First-principles data

## Ti₅Au₂Al (I4/mmm), (100) face, 8.0 Å thick
HSEsol results
calculated band gap: 0.00 eV

## V₂W₂CN₃ (Fmm2), oxygen substitutional on nitrogen (O_N) (next to 4 V and 2 W), site fraction 1/9
r²SCAN results
energy of substitution: -0.58 eV

## Mo₄S₇Te (P3m1), indium substitutional on molybdenum (InMo) (site 4 of 4), site fraction 1/12
MACE-MPA-0+D3(BJ) (machine-learned potential) results
energy of substitution: 3.32 eV

## CaPd₂Sn (P6₃/mmc)
r²SCAN results
mean density of states in a window of roughly ±0.4 eV centred on E_F: 0.479 states/eV per atom

## La₂Pd₂Al₃GaGe₂ (C2)
r²SCAN results
mean nearest-neighbour (NN) distance of gallium for a coordination number of 4: 2.574 Å
mean nearest-neighbour (NN) distance of aluminum for a coordination number of 4: 2.545 Å

## NaGaO₂ (sodium gallate), (010)-oriented film, roughly 7 Å in thickness, outermost Na sites occupied by Ag
r²SCAN results
calculated band gap: 1.46 eV

## FrCdP (P4/nmm), (100) face, 6.7 Å thick
mBEEF results
IP: 3.39 eV

## Nb₄VN₅ (P6̄m2), carbon substitutional on nitrogen (C_N) (site 2 of 3), site fraction 1/20
HSE results
energy of substitution: 2.00 eV

## Ti₃Al (trititanium aluminide) (P6₃/mmc), palladium substitutional on aluminum (PdAl), site fraction 1/6
r²SCAN+rVV10 results
calculated energy separation between the highest filled and lowest empty states: 0.000 eV

## Ra₄Mg₄SbP₃H₄ (P3m1)
r²SCAN results
E_f: -0.86 eV/atom

## LaRuIrB₂ (I4̄m2), (100) face, 3.9 Å thick
HSE results
remark: doubtful: it includes the strain energy of another functional's geometry
surface formation energy: 2.15 J/m^2

## Ba₂Rh (P4₂/mnm), (100) face, 10.7 Å thick
HSE results
remark: doubtful: it includes the strain energy of another functional's geometry
surface formation energy: 0.41 J/m^2